PET-OMat-S (machine-learned potential) run on B₂NAs [P3m1, no. 156], on the lattice of B2NP finished: bulk modulus B0 = 264 GPa
PBE run on GaIn₅N₆ [Pmm2, no. 25] finished: bulk modulus B0 = 127 GPa
MACE-MPA-0 (machine-learned potential) run on AlGaIn₂Se₆ [Cm, no. 8] finished: bulk modulus B0 = 46 GPa
PET-OMAD-S (machine-learned potential) run on Zr5C2N3 [R-3m] finished: bulk modulus B0 = 230 GPa
PET-OMat-S (machine-learned potential) run on CuAgCo₂ [P2/m, no. 10] finished: bulk modulus B0 = 146 GPa
r²SCAN run on HgP4 [P21/c] finished: bulk modulus B0 = 44 GPa
PBE+D3(BJ) run on ReMoS2Se2 [P3m1] finished: bulk modulus B0 = 56 GPa
PBEsol run on α-LiAlO2 [R-3m] finished: bulk modulus B0 = 142 GPa
MACE-MPA-0 (machine-learned potential) run on NbCo3 [Pm-3m], on the lattice of NbRu3 finished: bulk modulus B0 = 57 GPa
PBE run on Mn₂SrO₄ [C2/c, no. 15] finished: bulk modulus B0 = 106 GPa
PET-OMAD-S+D3(BJ) (machine-learned potential) run on InSbS3 [R3m] finished: bulk modulus B0 = 50 GPa
PBEsol run on ScGaAs2O8 [P-4] finished: bulk modulus B0 = 17 GPa
PET-MAD-S 1.6 (machine-learned potential) run on Ga₂In₄P₃As₃ [Cm, no. 8] finished: bulk modulus B0 = 63 GPa
PET-OMAD-S (machine-learned potential) run on Pb6SSe3Te2 [Pm] finished: bulk modulus B0 = 47 GPa
PET-OMat-S+D3(BJ) (machine-learned potential) run on Ti₂N₂ClBr [Pmm2, no. 25] finished: bulk modulus B0 = 47 GPa
PET-OMat-S (machine-learned potential) run on HgSnSe2 [R-3m] finished: bulk modulus B0 = 50 GPa
PET-OMAD-S+D3(BJ) (machine-learned potential) run on BiSbSeTe₂ [C2/m, no. 12] finished: bulk modulus B0 = 45 GPa
GFN1-xTB (tight binding) run on ordered Ge₀.₈Sn₀.₂ [I-4m2, no. 119] finished: bulk modulus B0 = 68 GPa
r²SCAN run on MoCo3 [Pm-3m] (remark: doubtful) finished: bulk modulus B0 = 269 GPa
MACE-MPA-0 (machine-learned potential) run on Nb2Ti2CN [Pm] finished: bulk modulus B0 = 216 GPa
r²SCAN+rVV10 run on Ag₃Hf [Pm-3m, no. 221], on the lattice of HfRh3 finished: bulk modulus B0 = 307 GPa
SevenNet-0 (machine-learned potential) run on ordered Ba₀.₈Ca₀.₂O [I4/mmm, no. 139] finished: bulk modulus B0 = 57 GPa
PBEsol run on zinc-blende GaAs [F-43m] finished: bulk modulus B0 = 68 GPa [measured: bulk modulus 74.8 GPa (single crystal, 300 K, from single-crystal elastic constants)]
MACE-MPA-0 (machine-learned potential) run on In3P2As [Cm] finished: bulk modulus B0 = 61 GPa
PBEsol run on HfCe₃O₈ [C2/m, no. 12] finished: bulk modulus B0 = 207 GPa
PBEsol run on 2H-ScCuO₂ [P6₃/mmc, no. 194] (remark: doubtful) finished: bulk modulus B0 = 149 GPa
PET-MAD-S 1.6 (machine-learned potential) run on ZnAgYP₂ [P3m1, no. 156] finished: bulk modulus B0 = 85 GPa
non-SCC DFTB (tight binding) run on willemite-II Si3N4 [I-43d] finished: bulk modulus B0 = 346 GPa [measured: Si3N4 (β, P63/m): bulk modulus 234 GPa (ceramic, hot-pressed, textured)]
MACE-MPA-0 (machine-learned potential) run on Fe8Co5Ni3 [P2/m] (remark: doubtful: it relaxed to a cell whose proportions differ from the given one's by over 8%) finished: bulk modulus B0 = 190 GPa
PET-OMat-S (machine-learned potential) run on NbSiC₂ [P3m1, no. 156] finished: bulk modulus B0 = 186 GPa
PET-OMat-S (machine-learned potential) run on SnSi₅ [C2/m, no. 12] finished: bulk modulus B0 = 74 GPa
r²SCAN run on cubic GaN finished: bulk modulus B0 = 198 GPa [measured: GaN (wurtzite, P63mc): bulk modulus 210 GPa (300 K, adiabatic, from the measured elastic constants)]